P_W defect 1.5 Å below the W(100) surface by rev-vdW-DF2 → P z-coordinate relative to the top atoms of the clean slab (positive towards vacuum) -1.09 Å, off-site displacement of P 0.69 Å, closest phosphorus–tungsten contact distance 2.36 Å, QTAIM charge of P -0.85 e, max. host atom displacement 0.51 Å
P_Nb defect 4.1 Å beneath the Si-terminated (10-12) surface of NbSi2, P moves off-site on relaxation by rev-vdW-DF2 (remark: metastable, as a structure with a displaced host atom lies lower) → P z-coordinate relative to the top atoms of the clean slab (positive towards vacuum) -3.84 Å, off-site displacement of P 0.89 Å, closest phosphorus–silicon contact distance 2.33 Å, closest phosphorus–niobium contact distance 2.59 Å, QTAIM charge of P -0.91 e, max. host atom displacement 0.38 Å
phosphorus interstitial in the subsurface region of Ir(111), P in its lowest-energy position at 2.15–4.3 Å depth, 1.7 atoms nm⁻² by rev-vdW-DF2 (remark: a host atom moved far off its site) → P z-coordinate relative to the top atoms of the clean slab (positive towards vacuum) -2.67 Å, closest phosphorus–iridium contact distance 2.19 Å, QTAIM charge of P 0.44 e
P in place of one Al atom 5.8 Å below the Al-terminated RuAl(100) surface by rev-vdW-DF2 → P z-coordinate relative to the top atoms of the clean slab (positive towards vacuum) -5.80 Å, off-site displacement of P 0.01 Å, closest phosphorus–ruthenium contact distance 2.49 Å, closest phosphorus–aluminum contact distance 2.98 Å, QTAIM charge of P -0.17 e, max. host atom displacement 0.10 Å
P_Cu defect 4.1 Å below the Cu(111) surface by rev-vdW-DF2 → P z-coordinate relative to the top atoms of the clean slab (positive towards vacuum) -4.16 Å, off-site displacement of P 0.01 Å, closest phosphorus–copper contact distance 2.54 Å, QTAIM charge of P -0.43 e, max. host atom displacement 0.02 Å
Si-terminated MnP-type RhSi(011) with P substituted for one Rh atom 0.8 Å below the surface, unit cell with b < a < c, P leaves the site during geometry optimization by rev-vdW-DF2 (remark: metastable, as the impurity lies lower away from the site) → P z-coordinate relative to the top atoms of the clean slab (positive towards vacuum) 0.71 Å, off-site displacement of P 1.73 Å, closest phosphorus–silicon contact distance 2.28 Å, closest phosphorus–rhodium contact distance 2.36 Å, QTAIM charge of P -0.80 e, max. host atom displacement 1.01 Å
P in place of one Ni atom 4.4 Å below the Ni-terminated δ-Ni2Si(100) surface, axes b < a < c by rev-vdW-DF2 → P z-coordinate relative to the top atoms of the clean slab (positive towards vacuum) -4.19 Å, off-site displacement of P 0.41 Å, closest phosphorus–nickel contact distance 2.25 Å, closest phosphorus–silicon contact distance 2.58 Å, QTAIM charge of P -0.40 e, max. host atom displacement 0.25 Å
P in place of one Si atom 0.4 Å below the Si-terminated TaSi2(10-12) surface by rev-vdW-DF2 → P z-coordinate relative to the top atoms of the clean slab (positive towards vacuum) -0.40 Å, off-site displacement of P 0.07 Å, closest phosphorus–silicon contact distance 2.44 Å, closest phosphorus–tantalum contact distance 2.59 Å, QTAIM charge of P -0.92 e, max. host atom displacement 0.08 Å
phosphorus replacing one titanium atom 4.2 Å below the silicon-terminated (021) face of C49-TiSi2, axes a < c < b, P relaxes off the site by rev-vdW-DF2 (remark: the real surface would probably be partly covered by its own adatoms) → P z-coordinate relative to the top atoms of the clean slab (positive towards vacuum) -3.62 Å, off-site displacement of P 0.82 Å, closest phosphorus–silicon contact distance 2.26 Å, closest phosphorus–titanium contact distance 2.68 Å, QTAIM charge of P -1.09 e, max. host atom displacement 0.26 Å
P in place of one Al atom 2.1 Å below the Al/Co-terminated CoAl(110) surface by rev-vdW-DF2 → P z-coordinate relative to the top atoms of the clean slab (positive towards vacuum) -2.15 Å, off-site displacement of P 0.04 Å, closest phosphorus–cobalt contact distance 2.23 Å, QTAIM charge of P -0.39 e, max. host atom displacement 0.18 Å
P_Ni in NiSi(111) (Ni/Si-terminated, site depth 0.5 Å), unit cell with b < a < c, P leaves the site during geometry optimization by rev-vdW-DF2 → P z-coordinate relative to the top atoms of the clean slab (positive towards vacuum) 0.99 Å, off-site displacement of P 1.91 Å, closest phosphorus–silicon contact distance 2.26 Å, QTAIM charge of P -1.06 e, max. host atom displacement 0.56 Å
P in place of one Nb atom 2.2 Å below the Nb(110) surface by rev-vdW-DF2 → P z-coordinate relative to the top atoms of the clean slab (positive towards vacuum) -2.55 Å, off-site displacement of P 0.30 Å, closest phosphorus–niobium contact distance 2.65 Å, QTAIM charge of P -1.22 e, max. host atom displacement 0.25 Å
P in place of one Mo atom in the top plane of the stepped Mo(321) surface by rev-vdW-DF2 → P z-coordinate relative to the top atoms of the clean slab (positive towards vacuum) -0.04 Å, off-site displacement of P 0.08 Å, closest phosphorus–molybdenum contact distance 2.54 Å, QTAIM charge of P -0.89 e, max. host atom displacement 0.13 Å
substitutional P at the Ir site 2.3 Å below the Al/Ir-terminated IrAl(110) surface, P moves off-site on relaxation by rev-vdW-DF2 → P z-coordinate relative to the top atoms of the clean slab (positive towards vacuum) -1.50 Å, off-site displacement of P 0.99 Å, closest phosphorus–iridium contact distance 2.39 Å, closest phosphorus–aluminum contact distance 2.50 Å, QTAIM charge of P -0.61 e, max. host atom displacement 0.71 Å
single P-for-Si substitution in the terminating Si plane of PtSi(011), b < a < c setting by rev-vdW-DF2 → P z-coordinate relative to the top atoms of the clean slab (positive towards vacuum) 0.02 Å, off-site displacement of P 0.04 Å, closest phosphorus–platinum contact distance 2.46 Å, closest phosphorus–silicon contact distance 2.75 Å, QTAIM charge of P 0.06 e, max. host atom displacement 0.05 Å
substitutional P at the Ti site 5.1 Å below the Si/Ti-terminated Ti5Si3(0001) surface, P moves off-site on relaxation by rev-vdW-DF2 → P z-coordinate relative to the top atoms of the clean slab (positive towards vacuum) -4.04 Å, off-site displacement of P 1.84 Å, closest phosphorus–titanium contact distance 2.38 Å, QTAIM charge of P -1.29 e, max. host atom displacement 0.30 Å
single P-for-Sc substitution in the terminating Sc plane of ScSi(010), axes c < a < b, P relaxes off the site by rev-vdW-DF2 (remark: run without spin, though it may be magnetic; metastable, as the impurity lies over 1 eV lower away from the site) → P z-coordinate relative to the top atoms of the clean slab (positive towards vacuum) 0.72 Å, off-site displacement of P 1.61 Å, closest phosphorus–silicon contact distance 2.32 Å, closest phosphorus–scandium contact distance 2.53 Å, QTAIM charge of P -1.06 e, max. host atom displacement 0.22 Å
single P-for-Si substitution in the terminating Si plane of IrSi(011), b < a < c setting by rev-vdW-DF2 → P z-coordinate relative to the top atoms of the clean slab (positive towards vacuum) 0.14 Å, off-site displacement of P 0.17 Å, closest phosphorus–iridium contact distance 2.37 Å, closest phosphorus–silicon contact distance 2.64 Å, QTAIM charge of P 0.06 e, max. host atom displacement 0.16 Å
subsurface interstitial P under the Al-terminated γ-TiAl(110) surface, indices of the four-atom cell, 1.5 P atoms/nm², most stable site 2.15 to 5 Å deep by rev-vdW-DF2 (remark: metastable, as a structure with a displaced host atom lies over 1 eV lower) → P z-coordinate relative to the top atoms of the clean slab (positive towards vacuum) -5.39 Å, closest phosphorus–titanium contact distance 2.26 Å, closest phosphorus–aluminum contact distance 2.29 Å, QTAIM charge of P -2.23 e
substitutional P at the Ni site 4.2 Å below the Al/Ni-terminated NiAl(110) surface by rev-vdW-DF2 → P z-coordinate relative to the top atoms of the clean slab (positive towards vacuum) -4.00 Å, off-site displacement of P 0.16 Å, closest phosphorus–aluminum contact distance 2.54 Å, closest phosphorus–nickel contact distance 2.72 Å, QTAIM charge of P -1.75 e, max. host atom displacement 0.19 Å